{"formula": "Mn₃WSb₄", "sg": "P2/m", "xc": "DFT-PBEsol", "mean distance from the Mn site to its 8 nearest neighbours [Å]": 2.689}